Computed values

Calculations on LiPd6Al (Fm-3m) with r2SCAN yield a density of 9.69 g/cm³, an energy above competing phases of 38 meV/atom, a cohesive energy of 4.15 eV/atom and a states at Fermi level of 0.89 per eV per atom.
With rev-vdW-DF2, we obtain for NbWSe$_4$ (P$\bar{6}$m2, no. 187) a density of 7.72 g/cm³, an energy above competing phases of 15 meV/atom and a states at Fermi level of 0.50 per eV per atom.
With r2SCAN, we obtain for ditantalum silicide (I4/mcm, no. 140) a density of 13.49 g/cm³, an energy above competing phases of -4 meV/atom, a cohesive energy of 7.47 eV/atom and a states at Fermi level of 0.47 per eV per atom. When Ta2Si (I4/mcm) is measured, the density is 13.5 g/cm³ (C16).
Calculations on HfTiN (P3m1, no. 156) with PBEsol yield a density of 9.70 g/cm³, an energy above competing phases of 85 meV/atom and a states at Fermi level of 1.18 per eV per atom.
Calculations on IrGeAs (P21/c) with r2SCAN+rVV10 yield a density of 11.13 g/cm³, an energy above competing phases of 2 meV/atom, a cohesive energy of 5.32 eV/atom and a states at Fermi level of 0.03 per eV per atom.
With r2SCAN, we obtain for Y16Mg3Ni4Al (R3m) a density of 4.60 g/cm³, an energy above competing phases of -1 meV/atom, a cohesive energy of 4.11 eV/atom and a states at Fermi level of 1.05 per eV per atom.
Calculations on Na$_2$HgSiTe$_4$ (I$\bar{4}$, no. 82) with r2SCAN yield a density of 4.59 g/cm³, an energy above competing phases of 39 meV/atom and a cohesive energy of 2.57 eV/atom.
With r2SCAN, we obtain for Cd2ZnS3 (Cmc21) a density of 4.60 g/cm³, an energy above competing phases of 4 meV/atom and a cohesive energy of 2.93 eV/atom.
Calculations on YPdGa$_2$ (Cmcm, no. 63) with r2SCAN yield a density of 7.58 g/cm³, an energy above competing phases of -22 meV/atom, a cohesive energy of 4.33 eV/atom and a states at Fermi level of 0.38 per eV per atom.
With r2SCAN+rVV10, we obtain for Ag$_4$SnSe$_4$ (Cmcm, no. 63) a density of 6.35 g/cm³, an energy above competing phases of 57 meV/atom, a cohesive energy of 3.17 eV/atom and a states at Fermi level of 0.01 per eV per atom.
With vdW-DF3-opt2, we obtain for Bi$_2$SnTe$_4$ (R$\bar{3}$m, no. 166) a density of 7.36 g/cm³ and an energy above competing phases of -6 meV/atom. In experiments on Bi2SnTe4 (R-3m), the density is 7.49 g/cm³ (trigonal, calculated from lattice parameters).
With r2SCAN, we obtain for ZrTa2C3 (P-3m1) a density of 11.58 g/cm³, an energy above competing phases of -1 meV/atom and a states at Fermi level of 0.26 per eV per atom.
With r2SCAN, we obtain for beta-TiCu$_3$ a density of 7.86 g/cm³, an energy above competing phases of 7 meV/atom, a cohesive energy of 4.18 eV/atom and a states at Fermi level of 0.64 per eV per atom.
With r2SCAN, we obtain for wurtzite TlAs a density of 7.53 g/cm³, an energy above competing phases of 105 meV/atom, a cohesive energy of 2.41 eV/atom and a states at Fermi level of 0.02 per eV per atom.
Calculations on Y$_3$Ag$_2$ (P4/mbm, no. 127) (spin-restricted) with r2SCAN+rVV10 yield a density of 6.14 g/cm³, a cohesive energy of 4.07 eV/atom and a states at Fermi level of 0.862 per eV per atom.
Calculations on Ruddlesden–Popper Sr$_3$Sn$_2$O$_7$ (Cmc2$_1$, no. 36) with r2SCAN yield a density of 5.96 g/cm³, an energy above competing phases of 0 meV/atom and a cohesive energy of 5.23 eV/atom.
With r2SCAN, we obtain for MgZr8 (Cmcm) a density of 5.99 g/cm³, an energy above competing phases of 32 meV/atom, a cohesive energy of 5.22 eV/atom and a states at Fermi level of 0.70 per eV per atom.
Calculations on TlV$_3$O$_8$ (P2$_1$/m, no. 11) with r2SCAN yield a density of 4.92 g/cm³, an energy above competing phases of -5 meV/atom and a cohesive energy of 5.57 eV/atom.
Calculations on ScCo$_2$Sn$_2$ (Pmmn, no. 59) with r2SCAN yield a density of 7.55 g/cm³, an energy above competing phases of 65 meV/atom, a cohesive energy of 4.23 eV/atom and a states at Fermi level of 0.54 per eV per atom.
With r2SCAN+rVV10, we obtain for Li$_3$CuV$_4$O$_{12}$ (C2, no. 5) a density of 3.38 g/cm³, an energy above competing phases of 19 meV/atom and a cohesive energy of 5.54 eV/atom.
Calculations on Ba$_2$InPb (Amm2, no. 38) with r2SCAN+rVV10 yield a density of 6.07 g/cm³, an energy above competing phases of 40 meV/atom, a cohesive energy of 3.24 eV/atom and a states at Fermi level of 0.48 per eV per atom.
With r2SCAN+rVV10, we obtain for Zn$_4$TlP$_3$ (R$\bar{3}$m, no. 166) a density of 5.89 g/cm³, an energy above competing phases of 38 meV/atom, a cohesive energy of 2.66 eV/atom and a states at Fermi level of 0.07 per eV per atom.
With r2SCAN+rVV10, we obtain for CsPd2Sb (P63/mmc) a density of 6.71 g/cm³, an energy above competing phases of 66 meV/atom, a cohesive energy of 3.54 eV/atom and a states at Fermi level of 0.71 per eV per atom.
Calculations on Y$_3$VO$_6$ (R$\bar{3}$, no. 148) with r2SCAN yield a density of 5.06 g/cm³, an energy above competing phases of 27 meV/atom and a cohesive energy of 6.97 eV/atom.